SiO2/4H-SiC(11-20), O atom (bonded to 3 Si at 1.84 to 1.86 Å; 0.3 Å from the defect's centre; 2.5 Å into the 4H-SiC from the interface) at a C vacancy (charge +2; 2.2 Å into the 4H-SiC from the interface) in a stack / DFT-HSE06 (remark: one small model of the interface; atoms move off their sites) / ground-state IAO charge of O: -0.78 e
Al2O3 on the cation-terminated (001) face of In0.5Ga0.5As, O atom (bonded to 2 Al at 1.71 to 2.11 Å and 1 Ga at 1.88 Å; 1.4 Å from the defect's centre; 0.8 Å into the amorphous Al2O3 from the interface) at an O vacancy (charge 0; at the interface) in a stack / DFT-HSE06 (remark: one small model of the interface; the alloy is an ordered stand-in; includes a wider rearrangement of the stack; its carriers may lie in a trap of the stack's own; atoms move off their sites) / ground-state IAO charge of O: -0.86 e
amorphous Al2O3 film on a β-Ga2O3(-201) substrate, O atom (bonded to 3 Al at 1.75 to 1.99 Å; 2.7 Å from the defect's centre; 1.3 Å into the amorphous Al2O3 from the interface) at an O vacancy with added H (charge +1; 0.9 Å into the amorphous Al2O3 from the interface) in a stack / DFT-HSE06 (remark: one small model of the interface; the glass has partly ordered) / ground-state IAO charge of O: -0.89 e
amorphous SiO2 on amorphous InGaZnO4, O atom (bonded to 1 Zn at 1.98 Å and 2 In at 2.01 to 2.03 Å; 3.0 Å from the defect's centre; 1.0 Å into the amorphous InGaZnO4 from the interface) at an O vacancy (charge 0; 2.2 Å into the amorphous InGaZnO4 from the interface) in a stack / DFT-HSE06 (remark: one small model of the interface) / ground-state IAO charge of O: -0.99 e
Al2O3 on InGa3Zn2O8 (both amorphous), added O atom (bonded to 1 Ga at 1.89 Å, 1 Zn at 2.02 Å and 2 In at 2.20 to 2.36 Å; 6.4 Å into the amorphous InGa3Zn2O8 from the interface) at interstitial O (charge 0; 6.4 Å into the amorphous InGa3Zn2O8 from the interface) in a stack / DFT-HSE06 (remark: one small model of the interface; includes a wider rearrangement of the stack; atoms move off their sites) / ground-state IAO charge of O: -0.92 e